Relaxed structures from a DFT study of interstitial Be at the Ga core of the 90° Shockley partial in GaAs (F-43m)

They can include metastable forms and reference structures, such as a clean host or a free molecule. Learned potentials proposed many of the starting structures, and made any amorphous part.

The defect in the dipole's cell (As288BeGa288, charge +2), relaxed in r2SCAN:
577
Lattice="19.6274 -19.6999 0.0151 21.968 19.6999 -0.0305 0 0 16.0337" pbc="T T T"
Ga 17.995 -12.708 0.008
As 10.98 -10.257 0.016
As 17.966 -10.248 0.006
As 24.872 -10.228 0.001
Ga 20.284 -9.431 0.006
As 20.323 -6.973 0.006
As 27.201 -6.988 0.003
Ga 29.505 -6.202 0.022
Ga 8.59 -6.135 0.006
Ga 15.704 -6.148 0
Ga 22.64 -6.148 0.004
As 22.766 -3.69 0.002
As 29.564 -3.746 0.014
Ga 3.801 -2.871 0.001
Ga 18.2 -2.869 0.002
Ga 25.087 -2.862 -0.005
As 3.432 -0.42 0.048
As 18.55 -0.425 -0.002
Ga 1.089 0.418 0.005
Ga 7.863 0.396 0.004
As 35.443 2.823 0
As 21.145 2.873 0
As 14.337 3.018 0.01
Ga 23.478 3.71 -0.004
Ga 37.751 3.71 -0.016
Ga 16.644 3.759 0.015
As 30.601 6.103 0.028
As 16.705 6.187 0.013
As 23.583 6.164 -0.001
Ga 19.006 6.992 0.004
Ga 25.914 6.974 0.002
Ga 32.938 6.953 -0.004
As 12.129 9.395 -0.003
As 19.02 9.435 0.005
As 25.946 9.435 -0.004
Ga 14.426 10.196 0.031
Ga 21.319 10.263 -0.005
Ga 28.271 10.253 0.006
As 21.278 12.717 -0.011
As 28.242 12.719 -0.013
Ga 16.686 13.458 -0.008
Ga 23.58 13.539 -0.017
Ga 18.848 16.795 -0.023
Ga 30.588 3.617 0.084
As 14.402 12.635 0.072
Ga 31.875 -3.019 0.216
Ga 14.057 0.624 0.224
As 32.433 -0.629 0.723
Ga 11.757 0.533 1.081
As 34.726 -0.621 1.738
Ga 12.176 -6.065 1.943
As 12.235 -3.566 1.854
As 28.794 -0.477 1.949
Ga 24.336 0.428 1.934
Ga 6.453 3.782 1.949
Ga 8.683 7.021 1.942
As 16.976 -16.817 2.007
Ga 19.276 -15.981 2.01
As 19.163 -13.53 2.01
As 26.027 -13.488 1.989
Ga 14.468 -12.748 2.013
Ga 21.464 -12.707 2.007
As 14.465 -10.264 2.006
As 21.434 -10.255 2.007
As 28.302 -10.253 1.992
Ga 30.613 -9.508 2.006
Ga 9.816 -9.403 2.024
Ga 16.799 -9.436 2.013
Ga 23.734 -9.426 2.008
As 30.605 -7.083 2.011
As 16.842 -6.967 2.017
As 23.767 -6.976 2.007
As 9.828 -6.908 2.005
Ga 19.179 -6.154 2.012
Ga 26.073 -6.173 2.004
As 5.016 -3.673 2.015
As 19.312 -3.693 2.017
As 26.168 -3.717 2
Ga 35.107 -3.039 2.007
Ga 21.65 -2.856 2.003
Ga 28.473 -2.934 2.014
Ga 7.335 -2.814 2.036
Ga 14.692 -2.832 1.982
As 21.98 -0.409 1.987
Ga 4.598 0.439 2.033
Ga 17.544 0.419 2.033
Ga 39.27 0.431 1.966
As 4.213 2.884 1.993
As 10.885 2.858 1.977
As 17.724 2.873 2.012
As 24.64 2.874 1.989
Ga 34.154 3.571 2.006
Ga 20.032 3.706 2.007
Ga 27.013 3.67 1.998
Ga 13.198 3.764 2.026
As 27.089 6.138 2
As 34.099 6.071 1.992
As 13.24 6.193 2.015
As 20.13 6.158 2.007
Ga 29.436 6.939 2.039
Ga 15.558 6.961 2.018
Ga 22.441 6.99 2.004
As 15.569 9.4 2.031
As 22.472 9.446 2.001
As 29.461 9.427 2.01
Ga 17.864 10.229 2.01
Ga 24.787 10.27 1.999
As 17.828 12.678 2.008
As 24.759 12.731 1.991
Ga 20.113 13.518 1.995
Ga 27.076 13.562 1.992
As 20.003 15.973 1.981
Ga 22.282 16.815 1.975
As 21.959 19.272 1.977
Ga 32.891 -6.305 2.117
As 6.987 -0.353 2.135
As 15.25 -0.416 2.061
As 31.708 2.77 2.137
As 32.855 -3.875 2.241
Ga 31.038 0.395 2.453
Be 10.269 1.01 3.175
As 11.836 -0.439 3.65
Ga 11.127 -2.847 3.925
As 38.076 -0.431 3.909
Ga 27.651 0.404 3.903
Ga 35.691 0.414 3.876
As 20.43 -16.821 4.013
Ga 22.711 -15.98 4.017
As 15.673 -13.543 4.012
As 22.607 -13.534 4.014
Ga 17.993 -12.717 4.012
Ga 24.891 -12.705 4.012
As 10.981 -10.267 4.022
As 17.969 -10.259 4.012
As 24.858 -10.264 4.011
Ga 27.154 -9.474 4.003
Ga 13.303 -9.398 4.002
Ga 20.286 -9.438 4.012
As 20.328 -6.982 4.011
As 27.158 -7.043 4.009
As 13.326 -6.905 3.979
Ga 29.467 -6.335 4.015
Ga 22.64 -6.151 4.009
Ga 15.684 -6.12 4.019
Ga 8.666 -6.043 4.017
As 29.461 -3.921 4.003
As 36.238 -3.77 4.031
As 22.763 -3.697 4.005
As 15.788 -3.65 4.029
As 8.67 -3.526 4.011
Ga 3.785 -2.874 4.01
Ga 18.175 -2.851 4.018
Ga 25.079 -2.875 4.001
As 3.448 -0.418 4.003
As 25.352 -0.422 3.975
Ga 1.123 0.427 3.987
Ga 14.146 0.443 4.037
Ga 20.889 0.425 4.025
As 28.15 2.828 4.025
As 14.305 2.889 3.999
As 21.159 2.875 4.008
As 35.413 2.856 3.993
As 7.521 3.061 4.005
Ga 16.615 3.702 4.014
Ga 23.493 3.706 3.998
Ga 37.749 3.699 3.974
Ga 9.774 3.916 4.028
As 16.684 6.147 4.021
As 23.597 6.166 4.002
As 9.839 6.31 3.963
Ga 32.939 6.938 4.005
Ga 12.15 7.034 4.016
Ga 18.989 6.969 4.01
Ga 25.928 6.986 4.002
As 19.012 9.417 4.01
As 12.132 9.453 4.016
As 25.968 9.456 3.999
Ga 14.443 10.199 4.043
Ga 21.312 10.254 4.005
Ga 28.298 10.291 4.006
As 21.274 12.708 3.999
As 28.299 12.778 3.992
Ga 16.691 13.481 4.02
Ga 23.575 13.534 3.993
As 23.458 15.989 3.981
Ga 18.852 16.818 3.977
As 18.538 -0.408 4.081
Ga 8.092 0.691 4.126
Ga 30.571 3.609 4.132
As 30.596 6.095 4.071
As 14.424 12.624 4.081
Ga 31.67 -3.046 4.244
As 31.156 -0.642 4.771
Ga 10.478 0.624 5.521
As 28.854 -0.625 5.763
As 34.778 -0.482 5.924
Ga 39.249 0.422 5.922
As 10.935 2.993 5.949
As 16.955 -16.824 6.012
Ga 19.264 -15.992 6.016
As 19.154 -13.538 6.02
As 26.029 -13.473 6.035
Ga 14.505 -12.705 6.016
Ga 21.458 -12.716 6.022
As 21.427 -10.262 6.02
As 14.484 -10.237 6.003
As 28.304 -10.238 6.016
Ga 30.611 -9.478 6.039
Ga 9.816 -9.408 6.026
Ga 16.814 -9.426 6.014
Ga 23.726 -9.436 6.015
As 30.605 -7.052 6.043
As 16.856 -6.966 6.009
As 23.754 -6.989 6.016
As 9.826 -6.913 6.024
Ga 19.19 -6.153 6.014
Ga 26.059 -6.202 6.015
Ga 12.174 -6.08 6.005
As 26.129 -3.757 6.014
As 5.012 -3.682 6.006
As 19.322 -3.698 6.011
As 12.235 -3.583 6
Ga 28.428 -3.028 5.988
Ga 21.659 -2.862 6.011
Ga 35.08 -2.946 6.017
Ga 7.323 -2.809 5.997
As 6.871 -0.356 5.991
As 21.995 -0.416 6.021
Ga 4.536 0.439 5.999
Ga 24.314 0.439 6
As 4.215 2.89 6.01
As 17.704 2.867 6.024
As 24.623 2.883 6.011
Ga 13.256 3.746 6.01
Ga 20.025 3.694 6.011
Ga 26.979 3.698 6.002
Ga 34.233 3.688 6.035
As 13.259 6.183 6.008
As 20.126 6.152 6.013
As 27.077 6.158 6.014
As 34.153 6.15 6.008
Ga 8.689 7.034 6
Ga 15.566 6.969 6.03
Ga 22.44 6.981 6.006
Ga 29.42 6.967 6.047
As 15.577 9.406 6.045
As 22.473 9.44 6.007
As 29.455 9.445 6.019
Ga 17.873 10.224 6.016
Ga 24.789 10.262 6.003
As 17.842 12.668 6.011
As 24.759 12.725 5.995
Ga 20.12 13.53 6.001
Ga 27.075 13.554 5.993
As 20.008 15.988 5.986
Ga 22.29 16.827 5.984
As 21.978 19.286 5.954
Ga 32.901 -6.29 6.096
Ga 14.653 -2.792 6.051
Ga 17.343 0.423 6.073
Ga 6.453 3.799 6.051
As 32.869 -3.858 6.174
As 14.936 -0.339 6.195
As 31.907 2.822 6.151
Ga 32.552 0.44 6.46
As 10.166 -0.425 7.7
Ga 10.827 -2.837 7.912
As 25.512 -0.422 7.941
Ga 27.905 0.416 7.899
Ga 35.931 0.39 7.878
As 20.424 -16.824 8.021
Ga 22.706 -15.987 8.031
As 15.676 -13.532 8.024
As 22.615 -13.532 8.025
Ga 17.995 -12.708 8.026
Ga 24.888 -12.66 8.031
As 10.979 -10.257 8.035
As 17.967 -10.248 8.024
As 24.872 -10.223 8.024
Ga 13.312 -9.425 8.012
Ga 20.285 -9.431 8.024
Ga 27.175 -9.425 8.021
As 20.324 -6.973 8.024
As 27.2 -6.983 8.024
As 13.356 -6.95 7.989
Ga 29.506 -6.2 8.041
Ga 8.592 -6.13 8.027
Ga 15.704 -6.145 8.014
Ga 22.642 -6.149 8.023
As 36.23 -3.795 8.004
As 8.502 -3.665 8.022
As 15.834 -3.686 8.01
As 22.767 -3.69 8.02
As 29.564 -3.744 8.032
Ga 3.816 -2.86 8.022
Ga 18.197 -2.869 8.017
Ga 25.088 -2.864 8.014
As 3.499 -0.404 8.041
As 18.541 -0.425 8.019
As 38.228 -0.438 7.958
Ga 1.133 0.422 8.008
Ga 20.864 0.426 8.001
As 35.443 2.825 8.017
As 7.612 2.911 8.009
As 21.145 2.874 8.019
As 28.186 2.855 7.984
As 14.367 3.005 8.033
Ga 23.478 3.711 8.013
Ga 37.752 3.711 8.001
Ga 9.853 3.799 7.997
Ga 16.653 3.761 8.028
As 30.601 6.102 8.046
As 9.838 6.224 7.984
As 16.716 6.192 8.032
As 23.583 6.165 8.016
Ga 12.139 6.995 8.013
Ga 19.012 6.998 8.02
Ga 25.914 6.976 8.018
Ga 32.937 6.953 8.014
As 12.134 9.419 8.013
As 19.027 9.442 8.022
As 25.947 9.438 8.013
Ga 14.433 10.21 8.05
Ga 21.325 10.269 8.011
Ga 28.272 10.256 8.023
As 21.286 12.724 8.005
As 28.245 12.724 8.006
Ga 16.69 13.465 8.009
Ga 23.588 13.548 8.001
As 23.481 16.004 7.987
Ga 18.851 16.799 7.993
Ga 7.879 0.445 8.057
Ga 30.587 3.617 8.101
As 14.406 12.646 8.089
Ga 31.875 -3.017 8.234
Ga 13.901 0.623 8.285
As 32.433 -0.628 8.741
Ga 11.666 0.619 9.33
As 34.727 -0.619 9.755
As 12.248 -3.58 9.871
Ga 24.335 0.428 9.949
As 10.97 2.925 9.949
As 16.977 -16.817 10.023
Ga 19.277 -15.983 10.027
As 19.164 -13.531 10.027
As 26.036 -13.494 10.013
Ga 14.468 -12.747 10.03
Ga 21.466 -12.708 10.028
As 14.465 -10.264 10.023
As 21.435 -10.255 10.026
As 28.304 -10.252 10.018
Ga 30.614 -9.504 10.028
Ga 9.815 -9.397 10.042
Ga 16.798 -9.435 10.029
Ga 23.734 -9.424 10.031
As 30.606 -7.08 10.031
As 16.841 -6.966 10.033
As 23.767 -6.975 10.027
As 9.827 -6.902 10.026
Ga 19.178 -6.152 10.028
Ga 26.074 -6.174 10.028
Ga 12.177 -6.066 9.958
As 5.024 -3.672 10.035
As 19.308 -3.691 10.033
As 26.168 -3.718 10.02
Ga 35.108 -3.038 10.024
Ga 21.647 -2.855 10.02
Ga 28.473 -2.935 10.033
Ga 14.691 -2.812 9.993
As 28.794 -0.478 9.967
As 21.979 -0.408 10
Ga 17.511 0.417 10.047
Ga 39.282 0.432 9.973
As 4.225 2.876 10.015
As 17.72 2.872 10.03
As 24.637 2.875 10.007
Ga 34.153 3.571 10.022
Ga 20.025 3.704 10.026
Ga 27.011 3.67 10.015
Ga 6.468 3.771 9.993
Ga 13.21 3.83 10.005
As 27.088 6.139 10.017
As 34.099 6.071 10.009
As 13.272 6.243 10.031
As 20.13 6.157 10.024
Ga 8.692 7.022 9.985
Ga 15.579 6.991 10.035
Ga 22.439 6.99 10.021
As 15.583 9.423 10.048
As 22.473 9.447 10.018
As 29.461 9.429 10.027
Ga 17.875 10.244 10.027
Ga 24.788 10.271 10.016
As 17.835 12.689 10.024
As 24.761 12.732 10.009
Ga 20.12 13.526 10.011
Ga 27.077 13.565 10.014
As 20.009 15.979 9.996
Ga 22.288 16.819 9.989
As 21.978 19.277 9.974
Ga 32.892 -6.302 10.136
Ga 7.341 -2.8 10.069
As 15.22 -0.401 10.069
Ga 4.637 0.43 10.062
Ga 29.436 6.94 10.056
As 7.021 -0.342 10.186
As 31.708 2.77 10.154
As 32.856 -3.873 10.258
Ga 31.038 0.394 10.472
As 11.768 -0.378 11.64
Ga 11.181 -2.765 11.924
As 38.083 -0.43 11.918
Ga 27.65 0.405 11.92
Ga 35.696 0.413 11.89
As 20.427 -16.824 12.029
Ga 22.71 -15.987 12.032
As 15.672 -13.543 12.029
As 22.609 -13.539 12.031
Ga 17.992 -12.717 12.028
Ga 24.896 -12.711 12.03
As 10.98 -10.265 12.038
As 17.967 -10.258 12.028
As 24.86 -10.269 12.031
Ga 27.158 -9.483 12.031
Ga 13.302 -9.395 12.019
Ga 20.284 -9.437 12.028
As 20.326 -6.98 12.028
As 27.159 -7.05 12.032
As 13.325 -6.904 11.997
Ga 29.468 -6.338 12.035
Ga 15.681 -6.116 12.033
Ga 22.638 -6.149 12.027
Ga 8.669 -6.013 12.035
As 29.461 -3.923 12.022
As 36.239 -3.769 12.047
As 22.761 -3.695 12.022
As 15.783 -3.648 12.042
As 8.696 -3.501 12.034
Ga 3.779 -2.881 12.025
Ga 18.168 -2.851 12.034
Ga 25.077 -2.873 12.018
As 3.437 -0.425 12.01
As 25.351 -0.421 11.991
Ga 1.119 0.423 11.997
Ga 14.061 0.404 12.048
Ga 20.887 0.425 12.038
As 28.15 2.828 12.042
As 14.285 2.872 11.987
As 21.153 2.875 12.027
As 35.414 2.855 12.009
As 7.563 3.003 12.009
Ga 16.584 3.69 12.026
Ga 23.488 3.706 12.016
Ga 37.749 3.699 11.99
Ga 9.844 3.81 11.973
As 16.683 6.141 12.035
As 9.845 6.235 11.975
As 23.596 6.166 12.02
Ga 32.939 6.94 12.022
Ga 12.134 7.023 12.03
Ga 18.984 6.965 12.027
Ga 25.927 6.987 12.019
As 12.129 9.445 12.035
As 19.011 9.414 12.026
As 25.968 9.456 12.016
Ga 21.31 10.251 12.022
Ga 28.299 10.295 12.023
As 21.271 12.705 12.015
As 28.304 12.781 12.01
Ga 16.69 13.481 12.036
Ga 23.571 13.53 12.009
As 23.453 15.984 11.997
Ga 18.853 16.818 11.992
As 18.539 -0.408 12.084
Ga 30.571 3.609 12.149
As 30.595 6.096 12.087
Ga 14.44 10.196 12.06
As 14.423 12.622 12.099
Ga 31.67 -3.048 12.263
Ga 8.054 0.614 12.269
As 31.156 -0.643 12.789
Ga 10.295 0.596 13.293
As 28.854 -0.624 13.78
As 34.781 -0.484 13.939
Ga 39.244 0.419 13.936
As 10.933 2.901 13.95
As 16.952 -16.826 14.029
Ga 19.26 -15.993 14.031
As 19.153 -13.539 14.035
As 26.033 -13.498 14.047
Ga 14.505 -12.703 14.033
Ga 21.456 -12.717 14.034
As 21.425 -10.263 14.035
As 28.309 -10.276 14.035
As 14.482 -10.234 14.021
Ga 9.815 -9.402 14.041
Ga 16.813 -9.425 14.03
Ga 23.724 -9.436 14.03
As 16.853 -6.964 14.025
As 23.753 -6.989 14.032
As 9.826 -6.908 14.036
Ga 19.187 -6.152 14.031
Ga 26.058 -6.201 14.032
Ga 12.172 -6.066 14.018
As 26.128 -3.756 14.03
As 4.992 -3.707 14.021
As 19.319 -3.696 14.026
As 12.231 -3.575 14.013
Ga 28.428 -3.028 14.005
Ga 21.657 -2.861 14.028
Ga 35.08 -2.948 14.034
Ga 7.295 -2.826 14.009
As 21.995 -0.416 14.034
Ga 4.454 0.417 14.046
Ga 24.314 0.44 14.016
As 4.211 2.877 14.022
As 17.689 2.868 14.039
As 24.622 2.884 14.027
Ga 13.216 3.719 13.988
Ga 20.014 3.693 14.029
Ga 26.979 3.698 14.019
Ga 6.463 3.768 14.02
As 20.121 6.148 14.031
As 13.255 6.161 14.017
As 27.077 6.159 14.03
As 34.153 6.15 14.024
Ga 8.704 6.983 14.002
Ga 15.556 6.96 14.038
Ga 22.436 6.977 14.024
As 22.467 9.433 14.024
As 29.455 9.446 14.035
Ga 17.868 10.22 14.031
Ga 24.783 10.253 14.02
As 17.838 12.664 14.028
As 24.748 12.712 14.012
Ga 20.116 13.526 14.017
Ga 27.062 13.538 14.006
As 20.004 15.984 14.002
Ga 22.284 16.823 13.999
As 21.97 19.283 13.966
Ga 30.608 -9.49 14.057
As 30.604 -7.062 14.062
Ga 32.899 -6.296 14.113
Ga 14.645 -2.805 14.069
As 6.734 -0.413 14.06
Ga 17.363 0.422 14.078
Ga 34.234 3.688 14.052
Ga 29.421 6.968 14.064
As 15.573 9.399 14.06
As 32.869 -3.862 14.191
As 14.973 -0.355 14.174
As 31.908 2.821 14.167
Ga 32.555 0.44 14.475
As 10.152 -0.426 15.595
Ga 10.808 -2.813 15.915
Ga 27.905 0.417 15.915
Ga 35.931 0.388 15.895
Ga 9.802 3.724 15.947
As 20.418 -16.824 16.038
Ga 22.701 -15.986 16.033
As 15.676 -13.532 16.041
As 22.611 -13.532 16.038
Ga 24.887 -12.666 16.03
Ga 13.311 -9.421 16.03
Ga 27.176 -9.433 16.026
As 13.353 -6.943 16.005
As 36.227 -3.8 16.021
As 8.495 -3.674 16.031
As 15.835 -3.688 16.028
As 25.511 -0.421 15.957
As 38.227 -0.44 15.976
Ga 20.871 0.426 16.019
As 7.568 2.867 16.01
As 28.187 2.856 16
As 9.841 6.162 16.007
Ga 12.132 6.965 16.018
As 23.468 15.995 16.005
